Computed values

Crystal; Case; Method; Remark; Result
vacant O site in low-density amorphous InGaZnO₄ (mass density 4.75 g/cm³); 168-atom sample no. 6; HISS + transition-state theory with r2SCAN prefactors; "a learned potential made the glass; not checked against measurements"; "activation energy of the defect diffusion coefficient, charge +2, 100–400 °C 2.05 eV; common logarithm of the pre-exponential diffusion constant D₀ in cm² s⁻¹, charge state +2, 100 to 400 °C -0.7"
dissociative electron attachment to gas-phase MoF(NH₂) forming NH₂⁻ and MoF; -; B2GP-PLYP-D3(BJ)//ωB97X-D3(BJ); not checked against measurements; reaction threshold energy from thermochemistry at 0 K 2.91 eV
Ga DB (As_2O back-bonded) near Al₂O₃/In₀.₅Ga₀.₅As(001) with cation termination; 0.5 Å into the In0.5Ga0.5As from interface 1, the upper cation-terminated (001) face of In0.5Ga0.5As against Al2O3, total charge 0, reaction: Ga• + H2 → Ga-H + H; HSE06 hybrid DFT; "one path at one site in one model; the released atom ends up bonded, not free; not checked against measurements"; "relative energy of the initial state (zero: separated neutral dangling bond and H₂ gas molecule) 0.05 eV; relative energy of the transition state (zero: separated neutral dangling bond and H₂ gas molecule) 0.98 eV; asymptotic reaction energy (separated reactants to separated products) 1.47 eV"
the aqueous equilibrium [ReO3F(H2O)2] + HF ⇌ [ReO2F2(OH)(H2O)] + H2O; -; PBE0-D3(BJ)/SMD//B3LYP-D4 with no outer waters; not checked against measurements, and ωB97M-V/SMD's mean absolute error on binding constants is 8.1 log units; logarithm of the equilibrium constant (log_10 K) at 25 °C -2.4
amorphous SiO₂ with a surface OH density of 4.1 nm⁻²; etch step (*O)3SiF + HCl(g) + H2O(g) → (*O)2SiClF + *OH + H2O(g) (HCl breaking the Si-O back bond, with H2O as the proton's relay), at the Si that starts bonded to F at 1.58, O at 1.60, O at 1.61 and O at 1.63 Å, whose 1.63 Å bond breaks, 1.45 nm² cell; HSE06-D3(BJ)//r2SCAN+rVV10; "one patch of a glass that a learned potential made; one site of one small amorphous model; the reference surface relaxed to a lower form; the surface is metastable, as it has a lower form"; "theoretical gap between the highest occupied and lowest unoccupied levels of the thin slab before reaction, including surface states 7.35 eV; highest occupied orbital energy of the initial slab on the absolute vacuum scale -9.27 eV; lowest unoccupied level of the slab relative to the vacuum level before reaction -1.92 eV; theoretical electronic band gap of the thin slab model at the end of the step, including surface states, with any evolved gas removed 7.36 eV; highest occupied energy level of the slab relative to vacuum after the reaction step and removal of any gaseous product -9.41 eV; lowest unoccupied energy level of the slab relative to vacuum after the reaction step and removal of any gaseous product -2.05 eV"
Si(111), with one H on each top Si atom; etch step (*Si)SiH2(OH) + H2O(g) → *SiH + SiH2(OH)2(g) (H2O breaking the last Si-Si back bond), 1.15 nm² cell; r2SCAN+rVV10; -; "transition-state shift in the cell's outward dipole moment, referenced to the surface before the step 0.40 e Å; q_Hirshfeld(reacting O, TS) -0.12 e; q_Hirshfeld(reacting H, TS) 0.12 e; Δμ per cell along the outward normal (final minus initial surface, any gaseous product removed) 0.12 e Å"
bare monoclinic ZrO2(-111); "Si atom (in H2ISi; bonded to 2 H and I, and to O of the surface) of reacted SiH2I2 (split into H2ISi (on O and Zr) and I (on Zr)), coverage 0.75 per nm²"; r2SCAN+rVV10; other products may be lower; "Si–H bond length 1.48 Å; Si–I bond length 2.51 Å; Si–O bond length to the surface 1.62 Å; height above the topmost non-hydrogen atom of the adsorbate-free surface 1.7 Å"
freestanding HfO₂ membrane with (100) faces and 8 cation layers, derived from the tetragonal P42/nmc polymorph; indexed on a 3.6 × 3.6 × 5.2 Å cell, with 1 × (O added as a peroxide) on each face per 37 Å² cell; PBEsol on r2SCAN+rVV10 geometries; "not checked against measurements; it may have no barrier to the lower form; rough, as the bare film leaves this phase; only metastable"; energy change on O₂ uptake by the bare film to form peroxide, per oxygen atom added (negative if favored) 0.733 eV